Computed values

DFT-LDA gives Pb3S2Se (110) (space group I4/mmm, no. 139) (12.2 Å thick film) (remark: doubtful: it includes the strain energy of another functional's geometry) a surface energy γ of 0.24 J/m^2.
PET-MAD-S 1.6 (machine-learned potential) predicts that chalcopyrite CuAlS2 (110) (3.8 Å thick film) has a surface energy γ of 0.50 J/m^2.
DFT-LDA gives TiWCN (11-20) (space group P3m1, no. 156) (7.2 Å thick film) a surface energy γ of 3.55 J/m^2.
SevenNet-0 (machine-learned potential) predicts that MnCo2Ni (110) (space group Pmm2, no. 25) (4.1 Å thick film) has a surface energy γ of 1.54 J/m^2.